## ZrO₂(1̄11) (monoclinic, hydroxylated, bridging OH at 4.5 nm⁻²), surface O atom (bonded to Zr, and to Hf of the adsorbate; 0.6 Å above the adsorbate-free surface's top heavy atom) beside the adsorbed product of the step O-H* + O-Hf(NMe2)3* → (O)2Hf(NMe2)2* + HNMe2 (earlier: Hf(NMe2)4 binds at O-H and loses NMe2 as HNMe2), surface coverage 0.75 nm⁻²
r2SCAN+rVV10 results
remark: the product may have lower forms
d_O-Zr: 2.02 Å
bond length between surface O and adsorbate Hf: 1.93 Å